Calculated properties

K2MoO4 (potassium molybdenum oxide) (C2/m) by HSE06 hybrid DFT -> theoretical minimum vertical gap between the valence and conduction bands 6.18 eV, theoretical energy gap including spin-orbit interaction 6.02 eV, ρ_calc 3.03 g/cm³, energy relative to the most stable decomposition products -153 meV per atom [experimental value: density = 3.105 g/cm³ (monoclinic, X-ray powder diffraction)]
Cd2ZnO3 (Imm2) by r2SCAN meta-GGA -> enthalpy of formation -1.3 eV/atom